monoclinic HfO₂ in P2₁/c, monoclinic, W–S complex (W_Hf–S_O), ground-state structure at each charge state q by DFT-HSE06 (remark: not checked against measurements) -> formation energy relative to the unstrained crystal at -1.5% hydrostatic volume strain, charge +2, Fermi energy at the valence band edge -29 meV, formation energy relative to the unstrained crystal at +1.5% hydrostatic volume strain, charge +2, Fermi energy at the valence band edge -27 meV, change in defect formation energy at -2% biaxial strain in the (001) plane for charge state +2, with the Fermi level at the VBM 193 meV, change in defect formation energy at +2% biaxial strain in the (001) plane for charge state +2, with the Fermi level at the VBM -342 meV, change in defect formation energy at -1% strain under uniaxial stress along [100], charge state +2, Fermi level at the VBM -76 meV, change in defect formation energy at +1% strain under uniaxial stress along [100], charge state +2, Fermi level at the VBM 62 meV
wurtzite AlN, Li–Be complex (Li_Al–Be_Al), ground-state structure at each charge state q by DFT-HSE06 (remark: the pair may not be bound; not checked against measurements) -> formation energy relative to the unstrained crystal at -1.5% hydrostatic volume strain, charge -2, Fermi energy at the valence band edge -4 meV, formation energy relative to the unstrained crystal at +1.5% hydrostatic volume strain, charge -2, Fermi energy at the valence band edge -10 meV, change in defect formation energy at -2% biaxial strain in the (001) plane for charge state -2, with the Fermi level at the VBM 332 meV, change in defect formation energy at +2% biaxial strain in the (001) plane for charge state -2, with the Fermi level at the VBM -475 meV, formation energy at -1% strain under [100] uniaxial stress relative to the unstrained crystal, charge state -2, energetically most favourable orientation, Fermi level at the valence band maximum 67 meV, formation energy at +1% strain under [100] uniaxial stress relative to the unstrained crystal, charge state -2, energetically most favourable orientation, Fermi level at the valence band maximum -88 meV